Computed values

Calculations on La2YLuO6 [#6] with PBE0 yield a theoretical lowest direct bandgap of 6.498 eV.